Calculated properties

- cubic BN, B-site Si complexed with B-site C, charge +1, spin 1/2, about Cs symmetry, nucleus: B with 4 N at 1.55 to 1.60 Å, 2.57 Å from the atom with the most spin, mean of 2 alike: hybrid DFT (HSE06) (remark: this charge is never the stable one) e²qQ/h for ¹¹B 0.58 MHz, electric field gradient asymmetry parameter 0.25, net spin within the atom's Voronoi cell 0.009 electrons, N$_s$↑ − N$_s$↓ in the atom's PAW sphere 0.001 electrons, p-projected spin magnetization within the atom's PAW sphere 0.005 electrons